First-principles data

thermal ALD of Rh on Rh(211) from Rh(CH2CHCH2)(CO)2, then O3 (doses: 10 Pa for 2 s then 100 Pa for 10 s, with 5 s purges) was studied in a mean-field microkinetic model on RPBE//rev-vdW-DF2 (worse than guessing on published processes) (remark: this model missed its lab check; every site acts as a step edge in the model; the precursor already loosens a ligand as it lands; the model has no sink for the precursor's carbon, so any that stays limits growth; no sign that the precursor is stable; saturation is unsure, as dense layers rebuild the surface; the window has gaps; near this end, the outcome rests on a by-product's vapour pressure, which is very unsure; near this end, growth that counts as self-limited may still rise with the dose), where its highest temperature of the ALD window (scanned from 50 to 400 °C) equals 400 °C.

Within a mean-field microkinetic model on rev-vdW-DF2 (worse than guessing on published processes), thermal ALD of Ir on Ir(111) from IrCl(CO)3, then CH3CH2I, then H2 (doses: 10 Pa for 2 s then 100 Pa for 10 s then 100 Pa for 10 s, with 5 s purges) (remark: this model missed its lab check; the model has no sink for the precursor's carbon, so any that stays limits growth; no sign that the precursor is stable; the window has gaps) is found to have a highest temperature of the ALD window (scanned from 50 to 400 °C) of 225 °C.

Within a mean-field microkinetic model on r2SCAN+rVV10//rev-vdW-DF2 (worse than guessing on published processes), thermal ALD of Ru on Ru(0001) using sequential pulses of Ru(DMBD)(CO)3, O2 and NH3 (doses: 10 Pa for 2 s then 100 Pa for 10 s then 100 Pa for 10 s, with 5 s purges, dmbd: 2,3-dimethylbutadiene) (remark: this model missed its lab check; the model has no sink for the precursor's carbon, so any that stays limits growth; no sign that the precursor is stable; the window has gaps) is found to have a highest temperature of the ALD window (scanned from 50 to 400 °C) of 400 °C.

Within a mean-field microkinetic model on rev-vdW-DF2 (worse than guessing on published processes), thermal ALD of RhSi on Si-terminated MnP-type RhSi(011) (axes b < a < c) from Rh(C2H4)2Cp, then SiH4, then H2 (doses: 10 Pa for 2 s then 100 Pa for 10 s then 100 Pa for 10 s, with 5 s purges) (remark: this model missed its lab check; the model has no sink for the precursor's carbon, so any that stays limits growth; no sign that the precursor is stable; rests on which adsorbates are assumed to crowd each other; the precursor may go on decomposing, so the real window may end far lower; the film may be impure) is found to have a highest temperature of the ALD window (scanned from 50 to 400 °C) of 400 °C.

Within a mean-field microkinetic model on rev-vdW-DF2 (worse than guessing on published processes), thermal ALD of Mo on Mo(110) from Mo(PhMe)2, then O2, then CH3OH (doses: 10 Pa for 2 s then 100 Pa for 10 s then 100 Pa for 10 s, with 5 s purges) (remark: this model missed its lab check; the model has no sink for the precursor's carbon, so any that stays limits growth; no sign that the precursor is stable; saturation is unsure, as dense layers rebuild the surface; rests on which adsorbates are assumed to crowd each other; the precursor may go on decomposing, so the real window may end far lower; the film may be impure) is found to have a highest temperature of the ALD window (scanned from 50 to 400 °C) of 200 °C.

ABC-type thermal CoAl ALD on Al/Co-terminated CoAl(110) (A: Co(acac)2, B: Al(CH3)2Cl, C: H2) (doses: 10 Pa for 2 s then 100 Pa for 10 s then 100 Pa for 10 s, with 5 s purges, acac: acetylacetonate) was studied in a mean-field microkinetic model on rev-vdW-DF2 (worse than guessing on published processes) (remark: this model missed its lab check; the model has no sink for the precursor's carbon, so any that stays limits growth; no sign that the precursor is stable; the precursor may go on decomposing, so the real window may end far lower; the film may be impure), where its highest temperature of the ALD window (scanned from 50 to 400 °C) equals 400 °C.